r²SCAN on HSE06 geometries run on 4H-SiC, substitutional Cl on the C site (Cl_C), 4H polytype, charge +2, spin 1/2, on the hexagonal site of C, about Cs symmetry, nucleus: Si with 4 C at 1.88 to 1.90 Å and 1 Si at 2.62 Å, 2.62 Å from the atom with the most spin, mean of 2 alike (remark: the isotropic part lacks core polarization) finished: isotropic ²⁹Si hyperfine coupling a = -22.2 MHz, axial ²⁹Si hyperfine coupling b (A∥ = a + 2b) = -0.92 MHz
DD-PBE0 on HSE06 geometries run on diamond cubic Si (Fd-3m), Ga on Si's site next to Sn on Si's site, charge 0, spin 1/2, about C3v symmetry, nucleus: Si with 3 Si at 2.34 to 2.35 Å and 1 Sn at 2.53 Å, 2.53 Å from the atom with the most spin, mean of 3 alike (remark: probably depends on the cell's size; the isotropic part lacks core polarization) finished: isotropic ²⁹Si hyperfine coupling a = 1.76 MHz, axial ²⁹Si hyperfine coupling b (A∥ = a + 2b) = -3.27 MHz